First-principles data

r2SCAN+rVV10 gives the (132) tetragonal Hg₄BeSe₅ surface in I4̄ a γ_surf of 0.36 J m-2. r2SCAN+rVV10 gives the (001) surface of Ti6Ge5 in Ibam a γ_surf of 1.94 J m-2. DFT-r2SCAN predicts that the (110) B2 NiSi surface (NM calculation) has a γ_surf of 0.53 J m-2. DFT-r2SCAN predicts that the (111) tetragonal NiRhAs surface in P4/nmm (NM calculation) has a γ_surf of 1.38 J m-2. DFT-r2SCAN predicts that the (112) tetragonal Fe₁₃Co₃ surface in P4/mmm has a γ_surf of 2.75 J m-2. DFT-r2SCAN predicts that the (111) surface of Nb4Ga2C in Fd-3m has a γ_surf of 2.17 J m-2. DFT-r2SCAN gives the (101̄3) hexagonal TiPtGa surface in P6₃/mmc a γ_surf of 1.59 J m-2. DFT-r2SCAN gives the (010) surface of Ba15SrZr12Ti4O48 in Cm a γ_surf of 1.33 J m-2. DFT-r2SCAN gives the (101) tetragonal Ti₂Ni₂In surface in P4₂/mnm (NM calculation) a γ_surf of 1.79 J m-2. r2SCAN+rVV10 predicts that the (013) surface of Mn3FeGe2 in Amm2 (no spin) has a γ_surf of 1.62 J m-2. DFT-r2SCAN predicts that the (100) monoclinic ZrNF surface in P2₁/c has a γ_surf of 0.82 J m-2. DFT-r2SCAN gives the (011) orthorhombic Ca₄CrN₄ surface in Pnma (NM calculation) a γ_surf of 0.91 J m-2.